Simulation summary

| crystal | symmetry | functional | remark | mixing energy relative to Ga4BAs5 and Al4BAs5 in the R3m structure [meV per atom] |
|---|---|---|---|---|
| rhombohedral ordered Al2.5Ga1.5BAs5 | R3m, no. 160 | GFN1-xTB (tight binding) | doubtful: the cell and its end members may not have kept one structure | -15.74 |